Computed values

Formula  Space group  System  Functional  Remark  Result
1T-HfS2 monolayer, free-standing, with one top-side S point vacancy and one Fe atom  -  -  r2SCAN+rVV10  this method missed its lab check  binding energy at the most stable site, relative to the free atom (positive = bound) 3.84 eV; saddle-point energy for permeation relative to the free atom -2.14 eV; lowest-energy-site energy with respect to bulk iron 1.05 eV; transition-state energy for passing through the sheet, relative to bulk Fe 2.75 eV; energy at the most stable site relative to an adatom on the pristine sheet -0.23 eV; energy change from an adatom on the pristine sheet to the transition state for crossing the sheet 1.47 eV
amorphous HfO2 with 6.7 F per nm²  -  reaction MoF6 → MoF5* + F* (with one of the surface's O pulled off it and onto the Mo in the product's settled form), 1.19 nm² cell  r2SCAN+rVV10  one patch of a glass that a learned potential made; the slab has a lower form  atoms-in-molecules (AIM) charge of the reacting O atom at the transition state -0.94 e; atoms-in-molecules (AIM) charge of the reacting Hf atom at the transition state 2.77 e; atoms-in-molecules (AIM) charge of the reacting Mo atom at the transition state 3.10 e; atoms-in-molecules (AIM) charge of the reacting F atom at the transition state -0.73 e
beta-Si3N4  -  V_Si defect, charge -1, spin 1/2, about C1 symmetry, nucleus: Si with 4 N at 1.69 to 1.75 Å, 1.69 Å from the atom with the most spin  PBEsol on HSE06 geometries  -  net spin within the atom's Voronoi cell 0.000 electrons
Al(CH2CHCH2)(CH3)2* fragmentation step giving Al(CH3)2* + CH2CHCH2* on a CoAl(110) slab with an Al/Co mixed termination  -  -  optB88-vdW//rev-vdW-DF2  the same calculation in rev-vdW-DF2 missed its lab check; only an estimate, as no saddle converged  transition-state energy referenced to the vapour-phase reactant -2.53 eV
[Co(H2O)6]³⁺(aq) + C3H3N2⁻(aq) ⇌ [Co(C3H3N2)(H2O)5]²⁺(aq) + H2O  -  ligand, in any protonation state: imidazole  r2SCAN-D4/SMD//B3LYP-D4 with no outer waters  the same calculation in ωB97M-V/SMD missed its lab check; the method's mean absolute error on like measurements is 8.8 log units; a ligand is largely a radical, so the oxidation state is only formal  log10 of the association constant at 25 °C 26.9
the reaction CH3CH2I* → C2H5* + I* on Ru(0001)  -  -  rev-vdW-DF2  this method missed its lab check; further bonds break past the saddle  reaction barrier measured from the adsorbed reactant 0.10 eV; transition-state energy referenced to the vapour-phase reactant -1.33 eV
interstitial O in amorphous In-Ga-Zn-O with an In:Ga:Zn atomic ratio of 4:1:1  -  where the defect of charge 0 is a peroxide species, first O coordinated to Zn at 2.04 Å and In at 2.20 and 2.46 Å, second to In at 2.10 and 2.35 Å  HSE06  a learned potential made the glass; not checked against measurements, and a related check on crystals missed; a single hole may be bound too weakly; one site in one model  effective U of the defect -0.91 eV
H at an interstitial site in a-InGaZnO4  -  mean over samples, E_F = E_c, versus ½H2  HISS  a learned potential made the glass; the activation energy is too high, to judge by measurements  ΔE_f(min) + ΔE_m(long-range) for charge state +1 0.72 eV
LaNi2Sn2  P4/nmm  r2SCAN-relaxed structure  r²SCAN  -  areal ballistic conductance for transport normal to the (001) plane 0.435 ×10¹⁵ S/m²; areal ballistic conductance for transport normal to the (100) plane 0.598 ×10¹⁵ S/m²; areal ballistic conductance for transport normal to the (110) plane 0.611 ×10¹⁵ S/m²; areal ballistic conductance for transport normal to the (101) plane 0.593 ×10¹⁵ S/m²; areal ballistic conductance for transport normal to the (111) plane 0.603 ×10¹⁵ S/m²
gaseous Sn(iPr)(NMe2)2  -  name: bis(dimethylamido)(isopropyl)tin  ωB97M-V//ωB97X-D3(BJ)  not checked against measurements  vertical ionization potential 6.66 eV; ionization energy (adiabatic) 5.98 eV; vertical electron affinity 1.35 eV; AEA 2.02 eV; anion vertical detachment energy 2.38 eV
amorphous SiO2 with 4.1 OH/nm²  -  reaction [C2F3O2]* + Hf(NMe2)4 → NMe2* + [C2F3O2]Hf(NMe2)3 (Hf(NMe2)4 = tetrakis(dimethylamido)hafnium) at a full inhibitor layer of CF3COOH (bound by CF3COOH + OH* → C2O2F3* + H2O; 3.4 per nm²), in-plane cell area 1.45 nm²  ωB97M-V//r2SCAN+rVV10  not checked against measurements; one patch of a glass that a learned potential made; the separated products may be too high; the slab has a lower form  overall energy change of reaction from isolated reactants to isolated products -1.11 eV
P21/c HfO2 with 12.5% of the cations replaced by Eu, charge-balanced by O vacancies at 3.12% site concentration  -  zero external stress, random alloy modelled by one Hf28Eu4O62 SQS  r2SCAN+rVV10  -  mean Z* of Eu 4.00 e; mean Z* of Hf 5.08 e; mean Z* of O -2.55 e
clean SrO-terminated (001) surface of tetragonal SrTiO3  -  etch step CH3F(g) → CH3 (on 1 O) + F (on 2 Sr) (CH3F breaking its C-F bond), 1.21 nm² slab cell  rev-vdW-DF2//r2SCAN+rVV10  not checked against measurements  reactant adsorption energy before reaction (negative means binding) -0.37 eV; ΔE_rxn (separated reactants → product) -1.61 eV
the gas-phase reaction RhCl(CO)2 → Rh(CO)2 + Cl  -  -  a collision-limit estimate on ωB97M-V//PBE0-D3(BJ) with Lindemann falloff  not checked against measurements  common logarithm of an upper bound to k in s⁻¹ at 300 °C, N2 bath gas at 100 Pa -15.9
clean Mo(110) surface  -  reacted HCl (split into Cl (on Mo) and H (on Mo)), adsorption density 0.89 nm⁻²  r2SCAN on r2SCAN+rVV10 geometries  other products may be lower  work function after adsorption 4.57 eV
[ScF4(H2O)2]⁻ anion in water  -  six-coordinate octahedral, total spin 0  ωB97M-V/SMD//B3LYP-D4 with 12 explicit outer waters  -  total IAO charge of the explicit outer hydration shell -0.03 e
isolated neutral Lu–Tl diatomic system  -  spin-polarized (unrestricted), lowest state found  scalar-relativistic ωB97M-V  unlike r2SCAN's  N_α − N_β at R = 1.5 Å 2
ZrCl4 on clean Al(111)  -  molecularly adsorbed at 0.91 per nm²  vdW-DF2  -  shortest Zr(adsorbate)-Al(surface) bond length 2.97 Å
gas-phase dissociation SiMe3(OtBu) → SiMe3 + OtBu  -  -  r2SCAN-D4//ωB97X-D3(BJ)  not checked against measurements  BDE at 0 K 4.73 eV
amorphous 2:2:1 indium-gallium-zinc oxide  -  Zn atom (bonded to 4 O; 2.44 Å from the defect) at interstitial H (charge -1; as a hydroxyl; nearest metals Ga at 2.4 Å, Zn at 2.4 Å, Ga at 2.6 Å, In at 2.8 Å and Zn at 2.9 Å)  r²SCAN  not checked against measurements; a learned potential made the glass; it may ionize in a larger cell; metals trap two of the electrons, and in HSE06 such forms are almost never as stable as charge +1; without the cell's charged background, about 0.2 eV higher per unit of positive charge; with the core hole its sign may differ  initial-state Zn 1s core-level shift (CLS) from the mean Zn binding energy in the defect-free film 0.34 eV; initial-state zinc 1s core-electron binding energy minus that of the same atom without the defect 0.45 eV
H-precovered 4H-SiC(000-1) surface with bilayer steps, bare only where the reaction needs open sites  -  reaction CH3Cl(g) → CH3* + Cl* (dissociative adsorption; CH3 goes to the C atom and Cl to the Si atom) at an atom of a step's edge and a top atom bonded to it (bare Si and bare C), in-plane supercell area 2.62 nm²  r2SCAN+rVV10  -  d(C–C) at the TS (bond formed) 3.30 Å; TS distance between the Cl and Si atoms that become bonded 2.24 Å; d(C–Cl) at the TS (bond cleaved) 2.26 Å; lower bound on the magnitude of the imaginary frequency at the transition state 594 cm⁻¹
gaseous Ag(dmap)  -  dmap: 1-dimethylamino-2-propoxo  PBE0-D3(BJ)  -  Ag-O bond distance, center to ligand 2.098 Å; Ag-N bond distance, center to ligand 2.427 Å; IAO charge on the central Ag 0.63 e; atoms-in-molecules (AIM) charge of the central Ag atom 0.56 e
Si(OSiH3)(OH)2-OSiH3 cluster model of SiO2 at the third transition state of silicon–oxygen bond scission by HF2⁻ in water  -  3 further explicit waters, etchant at 1 mol/L, associative path; at this point: Si-O breaks  B3LYP-D4/C-PCM  -  Si–O_LG distance (LG: leaving group) 2.207 Å; imaginary frequency magnitude 99 cm⁻¹
reactant complex of the gas-phase reaction Si(CH3)2(N(CH3)2)2 + cyclo[OSiH2OSiH2] → Si(CH3)2(N(CH3)2)(OSiH2OSiH2N(CH3)2)  -  singlet; second reactant: a molecular model of a siloxane ring of two Si; surface modeled: silica  ωB97X-D3(BJ)  -  r(Si–N) of the scissile bond 1.83 Å; Si-N Mayer bond order (bond broken by the reaction) 0.79; r(Si–O) of the scissile bond 1.71 Å; Si-O Mayer bond order (bond broken by the reaction) 0.94; Si-O bond distance (bond that forms during the reaction) 3.09 Å; Mayer bond order of the new Si–O bond made by the reaction 0.03